DFT results

La2TiO5 [Pnma], partner: Pd(001), face: (0 0 1)
functional: DFT (r2SCAN)
r2SCAN work of adhesion to Pd(001): 0.99 J/m²

Sr2CdWO6 [No. 14]
functional: DFT (r2SCAN)
r2SCAN work of adhesion to Pd(001): 1.17 J/m²
interface energy γ_int with the (001) face of palladium from r²SCAN: 1.59 J/m²
wetting ratio with the palladium (001) surface calculated using the r²SCAN meta-GGA: 0.34